DFT results

According to HSE06 ΔSCF on r²SCAN+rVV10 geometries, a C atom (bonded to 3 H and N; one of 4 alike) of intact adsorbed SiMe2(NMe2)2 on clean anatase TiO2(101) surface (coverage 0.86 per nm²) (remark: not checked against measurements) has a C 1s core-level shift with respect to C bound to 3 H and N in gaseous bis(dimethylamino)dimethylsilane of -0.16 eV.

At the r²SCAN+rVV10//rev-vdW-DF2 level, the surface reaction CH3I_ads → CH3_ads + I_ads on CoSi2(110), Co/Si termination (remark: not checked against measurements) shows an energy change of the surface reaction, each species adsorbed on its own of -1.43 eV.

At the r²SCAN+rVV10 level, substitutional Rh on the Pt site adjacent to a Se vacancy in freestanding single-layer 1T-PtSe2 (remark: depends on the cell's size; a lower bound, as the guest's own compounds aren't counted; not checked against measurements) shows a ΔEf, neutral charge state, Pt-rich, Rh supplied by fcc Rh of 1.62 eV and a ΔEf, neutral charge state, Se-rich, Rh supplied by fcc Rh of 1.09 eV.

At the rev-vdW-DF2//r²SCAN+rVV10 level, the reaction WF6 → WF5* + F* (dissociative adsorption) on bare alpha-quartz SiO2 (0001) with bridging-oxygen (siloxane) termination (1.44 nm² cell) (remark: r2SCAN+rVV10 missed its lab check on barriers; another bond may react more easily; may be largely strain) shows an activation barrier for the reverse reaction of 0.06 eV.